[PBEsol] orthorhombic CaPtZn3 (110) surface in Cmcm, no. 63, 5.1 Å film: surface formation energy = 1.01 J/m²